DFT results

formula, space group, system, functional, strain-induced change in total energy [meV atom⁻¹], shear stress τ [GPa]
Cs4H4Se3SO16, P1, +2.25% shear strain between [100] and [010], PBEsol, 0.120, 0.100